With DFT-r2SCAN, we obtain for ordered Mg0.5Zn0.5Ag3 [P4/mmm, no. 123] an atomic volume of 17.0 Å³ per atom.

With r2SCAN+U, we obtain for KCo2ScF8 [C2/m, no. 12] an atomic volume of 14.7 Å³ per atom.

With r2SCAN+rVV10, we obtain for FrIrGe [P4/nmm] an atomic volume of 28.0 Å³ per atom.

With r2SCAN+U, we obtain for ilmenite-type NiMnO3 an atomic volume of 9.5 Å³ per atom.